Ba4Sn9Bi3 (P63/mmc) | r2SCAN+rVV10, from the optical spectrum | Drude plasma frequency 3.43 eV
Au₃Rb₂ (Immm) | r2SCAN, from the optical spectrum | Drude plasma frequency 4.07 eV
Fe₇Mn₆ (R3̄m), wavelength: 633, thickness: 10 | r2SCAN, from the optical spectrum | Drude plasma frequency 2.00 eV
TaVC (P3m1) | r2SCAN+rVV10, from the optical spectrum | Drude plasma frequency 2.96 eV
Ga₃Mg₅Rb₂ (I4/mmm) | r2SCAN, from the optical spectrum | Drude plasma frequency 3.82 eV
Sm9Ga4 (I4/m) | r2SCAN, from the optical spectrum | Drude plasma frequency 1.87 eV
ScHfTi2Sb2 (I4mm) | r2SCAN, from the optical spectrum | Drude plasma frequency 1.74 eV
Pr5Bi4Te (R-3m) | r2SCAN, from the optical spectrum | Drude plasma frequency 2.83 eV
ScTiAs (I4/mmm) | r2SCAN, from the optical spectrum | Drude plasma frequency 2.05 eV
Sn₂Zn₃PtRh (P6₃/mmc) | r2SCAN, from the optical spectrum | Drude plasma frequency 5.51 eV
α-Sn₂Co₃, wavelength: 555, thickness: 200 | PBEsol, from the optical spectrum | Drude plasma frequency 1.79 eV
ZnHf₂N (P6₃/mmc) | r2SCAN, from the optical spectrum | Drude plasma frequency 3.95 eV
CoWB (Pnma) | r2SCAN, from the optical spectrum | Drude plasma frequency 1.95 eV
NiSmSi₃ (Cmmm) | r2SCAN, from the optical spectrum | Drude plasma frequency 4.06 eV
La₅S₇ (C2/m) | r2SCAN, from the optical spectrum | Drude plasma frequency 1.83 eV
W₈Ti (I4/mmm) | r2SCAN, from the optical spectrum | Drude plasma frequency 5.87 eV
Ti5Mo3 (Pmm2) | r2SCAN, from the optical spectrum | Drude plasma frequency 4.47 eV
AlY₅Te₄ (I4/m) | r2SCAN+rVV10, from the optical spectrum | Drude plasma frequency 3.45 eV
TiW3N4 (Pm-3m) | r2SCAN, from the optical spectrum | Drude plasma frequency 8.58 eV
Nb₃Se₄ (P6₃/m), wavelength: 633, thickness: 10 | r2SCAN, from the optical spectrum | Drude plasma frequency 1.80 eV
Sc2S (Pnma), wavelength: 633, thickness: 10 | r2SCAN, from the optical spectrum | Drude plasma frequency 1.49 eV
Bi₂CuPd₅ (Pmma) | r2SCAN, from the optical spectrum | Drude plasma frequency 3.76 eV
Sc5Sb4S (I4/mmm) | r2SCAN, from the optical spectrum | Drude plasma frequency 2.75 eV
Ni₃U₂Si₆ (Cmmm) | r2SCAN, from the optical spectrum | Drude plasma frequency 1.75 eV